B5As2Sb3 in #44 by GW (G0W0@r2SCAN) -> calculated band-gap energy 1.26 eV
Hf5Co in #123 by LDA (VWN) -> calculated band-gap energy 0.00 eV